Calculated properties

Compound & Symmetry & System & Method & Remark & Result \\
\hline
amorphous In-Zn oxide (In:Zn = 1:2) & - & O atom (bonded to 2 In and 2 Zn; 3.35 Å from the defect) at an O vacancy (charge +2; the missing O was bonded to 2 In and 2 Zn; nearest metals Zn at 1.9 Å, In at 1.9 Å, Zn at 2.0 Å, In at 2.5 Å and Zn at 3.0 Å) & r2SCAN & not checked against measurements; a learned potential made the glass; without the cell's charged background, about 0.2 eV higher per unit of positive charge; with the core hole its sign may differ & O 1s binding energy shift without final-state effects, relative to the O average in the defect-free film 0.11 eV; initial-state O 1s core-level shift (CLS) from the same atom's binding energy in the pristine structure 0.08 eV \\
a-In–Ga–Zn–O with cation ratio In:Ga:Zn = 1:3:6 & - & H atom (neighbours Zn at 1.71 Å (which has 3 O), Zn at 1.74 Å (3 O); nearest O at 2.61 and 2.93 Å) at an O vacancy holding two H (charge 0; as two H on metals; the missing O was bonded to 4 Zn; nearest metals Zn at 1.8 Å, Zn at 2.1 Å, Zn at 2.4 Å, Zn at 2.8 Å and Ga at 3.4 Å) & LAK on r²SCAN geometries & such values missed their lab check, which had only other elements; a learned potential made the glass & C_Q(²H) -0.036 MHz; EFG tensor asymmetry 0.63 \\
zircon (ZrSiO4) & - & nearest-neighbor N(O)–N(O) pair, charge -1, spin 1/2, about C1 symmetry, nucleus: N with 1 Si at 1.66 Å and 2 Zr at 2.04 to 2.19 Å, part of the defect, 2.76 Å from the atom with the most spin & DD-PBE0 on HSE06 geometries & this charge is never the stable one & isotropic hyperfine parameter A_iso of ¹⁴N 10.5 MHz; ¹⁴N anisotropic hyperfine constant b (A∥ = a + 2b) 6.46 MHz; quadrupolar coupling constant CQ for nitrogen-14 0.99 MHz; net unpaired spin inside the atomic Voronoi polyhedron 0.124 electrons \\
Cu(CH3) on the (001) face of Al/Cu-terminated η2-CuAl in the b < c < a setting & - & - & rev-vdW-DF2 & - & net Bader charge of the adsorbate -1.02 e; ΔWF on adsorption, 1.23 nm² per adsorbate -0.04 eV; maximum harmonic vibrational wavenumber of the adsorbate 3008 cm⁻¹ \\
near-interfacial V_O in a stack of nitrided SiO2 on the polar basal planes of 4H-SiC & - & 2.1 Å into the amorphous SiO2 from interface 1, the Si face, (0001), of 4H-SiC against nitrided SiO2, total charge +1, reaction: Si-H-Si → Si-Si + H on a nearby anion & r²SCAN + transition-state theory with a kT/h prefactor & one path at one site in one model; not checked against measurements & log10 of the forward rate constant (s⁻¹) from the ZPE-corrected barrier at 125 °C -19.9; log10 of the forward rate constant (s⁻¹) from the ZPE-corrected barrier at 400 °C -6.2; base-10 logarithm of the reverse rate constant (s⁻¹) including zero-point energy at 125 °C 0.8; base-10 logarithm of the reverse rate constant (s⁻¹) including zero-point energy at 400 °C 6.0 \\
ZnGaInO4 & P2/m, monoclinic & nearest-neighbor Ga(Zn)–V(In) pair, cation-ordered model, 6-fold O-coordinated In site, mean neighbour distance 2.19 Å, spin moment 2 μB at charge 0 and 1 μB at charge -1 & HSE06 & one charge is never the lowest (negative U); the same atoms are lower as another defect; from an extrapolated curve; such values missed their lab check & ΔE_rel at q = 0, initial geometry q = -1 1.11 eV; SHR in charge state 0, from the geometry of charge state -1 37 \\
fluorinated (-111) surface of monoclinic HfO2 with 18.3 F atoms per nm² & - & ligand transfer F* + Zn(CH3)2 → CH3* + ZnF(CH3), which hands CH3 to a top Hf atom (originally bonded to 5 F and 3 O), surface unit cell of 1.31 nm² & r²SCAN+rVV10 & this method missed its lab check on barriers; a lower path may exist; a more strongly bound state lies off this path; the starting site has a lower form; the surface is metastable, as it has a lower form & overall energy barrier, desorption included (largest energy rise from any state to any later state) 1.68 eV \\
the aqueous cleavage of the Si-N bond of Si(OSiH3)(NH2)2-NHSiH3 (a cluster model of silicon oxynitride) by two HF & - & 3 further explicit waters, etchant at 1 mol/L, its parts already together, associative path & ωB97M-V/SMD//B3LYP-D4 & this method missed its lab check; the change with temperature is unreliable; probably overstates the barrier, as another protonated group would leave first; another path, with a much lower barrier, may be taken instead; ωB97M-V's Si-N barriers are far below those from measured etch rates & effective activation Gibbs energy at 80 °C (maximum rise above the lowest preceding minimum, reactants included) 27.1 kJ mol⁻¹; log10(k_Eyring/s⁻¹) per bond at 80 °C with 1 mol/L pre-associated etchant 8.9 \\
hexagonal BN & - & nearest-neighbor O(N)–O(N) pair, at the experimental lattice parameters, charge state 0 & r2SCAN & - & Bader partial charge q on one boron atom lying 3.5 Å from the defect center 2.23 e; Bader partial charge q on one boron atom lying 3.7 Å from the defect center 2.22 e; Bader partial charge q on one nitrogen atom lying 3.7 Å from the defect center -2.21 e; Bader partial charge q on one boron atom lying 4.2 Å from the defect center 2.22 e \\
the gas-phase ion-pair formation e⁻ + ZrCl3(hmds) → ZrCl3⁻ + hmds⁺ (rearranged) + e⁻ & - & hmds: bis(trimethylsilyl)amido & r²SCAN-D4//ωB97X-D3(BJ) & not checked against measurements; a ground state's spin is unsure & reaction threshold energy from thermochemistry at 0 K 8.92 eV \\
layered hexagonal (held flat) GaN with Be on 8.33% of the cation sites and Sn on 8.33% of the cation sites & - & stress-free, one quasi-random Ga40Be4Sn4N48 cell & HSE06 on r²SCAN+rVV10 geometries & not checked against measurements & valence band offset relative to the wurtzite phase (anion-aligned) 0.41 eV; E_CBM − E_CBM(wurtzite), aligned at the anions 0.10 eV \\
H2O(ads) → OH(ads) + H(ads) on Al-terminated D023-ZrAl3(110) & - & - & harmonic transition-state theory on r²SCAN+rVV10//rev-vdW-DF2 & the same calculation in rev-vdW-DF2 missed its lab check on barriers & 200 °C forward rate constant, log10(k/s⁻¹) 8.9; 300 °C forward rate constant, log10(k/s⁻¹) 9.5; 400 °C forward rate constant, log10(k/s⁻¹) 9.9; log10 of the reverse rate constant in s⁻¹ at 300 °C, per site at unit coverages -3.1; base-10 logarithm of the reactive sticking coefficient at 300 °C -0.4 \\
amorphous SiO2 with one OH group to six Si (modelled as Si36O75H6) & - & reaction Si-O + HBr → Si-Br + H-O of one molecule with one Si-O bond, at one 1.63 Å bond picked for a low transition state, with the attacked Si bonded to 4 O, and the leaving O to 2 Si at an angle of 136° to the bond & r²SCAN+rVV10 & this method missed its lab check on reaction energies; the glass is a bond-switching model & net reaction energy E_rxn (reference: molecule in vacuum and empty glass matrix, negative values favorable) 0.16 eV \\
amorphous Ga2O3 & - & Ga atom (bonded to 5 O; to 6 O without the defect; 3.90 Å from the defect) at an O vacancy (charge +2; the missing O was bonded to 3 Ga; nearest metals Ga at 1.9 Å, Ga at 2.1 Å, Ga at 2.4 Å, Ga at 3.5 Å and Ga at 3.5 Å) & r2SCAN & not checked against measurements; a learned potential made the glass; without the cell's charged background, about 0.2 eV higher per unit of positive charge; with the core hole its sign may differ & Ga 1s binding energy shift without final-state effects, relative to the Ga average in the defect-free film -0.28 eV; initial-state Ga 1s core-level shift (CLS) from the same atom's binding energy in the pristine structure -0.11 eV \\
amorphous In-Ga-Zn oxide (In:Ga:Zn = 1:4:1) & - & In atom (bonded to 4 O and 1 H; to 6 O without the defect; 1.95 Å from the defect) at an O vacancy holding one H (charge +1; as H on metal; the missing O was bonded to 1 In, 1 Ga and 1 Zn; nearest metals Ga at 1.9 Å, In at 2.2 Å, Zn at 2.2 Å, Ga at 3.4 Å and Ga at 3.6 Å) & LAK on r²SCAN geometries & such values missed their lab check, which had only other elements; a learned potential made the glass & nuclear quadrupole interaction constant C_Q(¹¹⁵In) -200 MHz \\
a-Na2Si2O5 & - & one H2 molecule, at one cell's bottleneck, in a ring of 3 Na, 3 Si and 6 O atoms, centred 0.63 Å from the nearest atom of the undisturbed glass, closest contact H to O 1.94 Å & r²SCAN+rVV10 & not checked against measurements; a learned potential made the glass; bonds of the glass change; the top is approximate, as no saddle converged & gas permeation barrier, taken as the maximum insertion energy along the easiest path through the glass with respect to the free gas 0.79 eV; activation energy for diffusion, from the most stable site to the top of the easiest path through the glass 0.96 eV; ΔE_ZPE for the barrier to permeation 0.14 eV \\